## löllingite (FeAs2)
PBEsol results
theoretical smallest direct gap: 0.470 eV

## monoclinic RbAuBr3 (010) (space group C2/m), 11.2 Å film
PBEsol+D3 results
theoretical smallest direct gap: 0.792 eV